{"formula": "Sn2SiGe3", "sg": "P3m1", "xc": "HSEsol+SOC", "near-Fermi-level density of states (DOS, window half-width ≈ 0.2 eV) [states/eV per atom]": 0.023}
{"formula": "MnAl", "sg": "Pm-3m", "case": "-1.6% biaxial strain in the (110) plane", "xc": "DFT-LDA", "near-Fermi-level density of states (DOS, window half-width ≈ 0.2 eV) [states/eV per atom]": 1.075, "average Fermi velocity [10⁵ m/s]": 2.737, "spin polarization ratio near the Fermi energy [%]": -81.76, "maximum local spin moment [μB]": 1.732, "average in-plane normal stress (+ tensile, − compressive) [GPa]": -5.950, "experiment": "unstrained MnAl (τ, P4/mmm): ordered moment = 1.94 μB (for Mn)"}
{"formula": "Zn4GaAl", "sg": "Pmmm", "xc": "HSE06 hybrid DFT", "near-Fermi-level density of states (DOS, window half-width ≈ 0.2 eV) [states/eV per atom]": 0.241}
{"formula": "Ca2YS3", "sg": "P-3m1", "xc": "mBEEF", "near-Fermi-level density of states (DOS, window half-width ≈ 0.2 eV) [states/eV per atom]": 0.231}
{"formula": "NbWSi2C4", "sg": "P3m1", "xc": "DFT (PBEsol)", "near-Fermi-level density of states (DOS, window half-width ≈ 0.2 eV) [states/eV per atom]": 0.353, "modulus of rigidity (Hill average) [GPa]": 56.85, "Hill-averaged Young's modulus [GPa]": 157.1, "C11 [GPa]": 367.4, "C12 [GPa]": 123.9, "C13 [GPa]": 141.0}
{"formula": "FeSnF6", "sg": "R-3", "xc": "MS0", "near-Fermi-level density of states (DOS, window half-width ≈ 0.2 eV) [states/eV per atom]": 0.638, "spin polarization ratio near the Fermi energy [%]": -99.89, "maximum local spin moment [μB]": 3.745}
{"formula": "MoCuAl", "sg": "Fmmm", "xc": "BLYP", "near-Fermi-level density of states (DOS, window half-width ≈ 0.2 eV) [states/eV per atom]": 0.583}
{"formula": "ZrTiC2", "sg": "Pmmn", "xc": "DFT (PBEsol)", "near-Fermi-level density of states (DOS, window half-width ≈ 0.2 eV) [states/eV per atom]": 0.152, "modulus of rigidity (Hill average) [GPa]": 168.8, "Hill-averaged Young's modulus [GPa]": 412.4, "Voigt-Reuss-Hill Poisson ratio ν_VRH": 0.221, "polycrystalline longitudinal elastic wave velocity v_l [km/s]": 8.896, "polycrystalline transverse sound velocity [km/s]": 5.321}
{"formula": "B27 TiSi", "case": "ε_biax = +0.5% in the (001) plane", "xc": "BEEF-vdW", "near-Fermi-level density of states (DOS, window half-width ≈ 0.2 eV) [states/eV per atom]": 0.315, "E_strain [meV per atom]": 0.593, "average in-plane normal stress (+ tensile, − compressive) [GPa]": 1.574}
{"formula": "YTaAl4", "sg": "F-43m", "case": "on the lattice of ScTaAl4", "xc": "SCAN", "near-Fermi-level density of states (DOS, window half-width ≈ 0.2 eV) [states/eV per atom]": 0.272}
{"formula": "Ag2Ga2S3Se", "sg": "R3m", "xc": "r2SCAN+D3(BJ)", "near-Fermi-level density of states (DOS, window half-width ≈ 0.2 eV) [states/eV per atom]": 0.359}
{"formula": "MgYZn2Pb", "sg": "I-4m2", "xc": "DFT-LDA", "near-Fermi-level density of states (DOS, window half-width ≈ 0.2 eV) [states/eV per atom]": 0.242}